DFT results

HSE06 gives the (100) facet of Cd₅OS₄ (space group I4̄m2) (d_slab = 4.1 Å) (remark: doubtful: the cells may differ in a second way, such as a distortion that only some of them made, so their differences needn't come from the stated change) a vertical distance between the film's topmost and bottommost nuclei of 7.188 Å.
r²SCAN gives the (110) facet of AgHS (space group Ama2) (d_slab = 6.5 Å) a vertical distance between the film's topmost and bottommost nuclei of 5.739 Å and a shortest interatomic distance d_min of 1.344 Å.
HSE06 predicts that the (110) facet of CsHSe (space group P2₁/m) (d_slab = 10.8 Å) has a vertical distance between the film's topmost and bottommost nuclei of 9.996 Å and a shortest interatomic distance d_min of 1.468 Å.
HSE06 predicts that the (100) surface of RbNa2H3 (space group Immm) (7.6 Å film) has a vertical distance between the film's topmost and bottommost nuclei of 6.117 Å and a shortest interatomic distance d_min of 2.194 Å.
HSE06 gives the (112̄0) facet of BeSrSbH (space group P3m1) (d_slab = 16.8 Å) a vertical distance between the film's topmost and bottommost nuclei of 16.70 Å and a shortest interatomic distance d_min of 1.411 Å.
HSE06 predicts that the (110) facet of strontium ruthenium hydride (Sr₂RuH₆) (space group Fm3̄m) (d_slab = 10.6 Å) has a vertical distance between the film's topmost and bottommost nuclei of 10.16 Å and a shortest interatomic distance d_min of 1.712 Å.
HSE06 gives the (110) facet of Cs₅HF₄ (space group I4/m) (d_slab = 6.7 Å) a vertical distance between the film's topmost and bottommost nuclei of 5.365 Å and a shortest interatomic distance d_min of 2.785 Å.
r²SCAN gives the (11-20) surface of AgF2H (space group R-3m) (7.4 Å film) a vertical distance between the film's topmost and bottommost nuclei of 5.544 Å and a shortest interatomic distance d_min of 1.137 Å.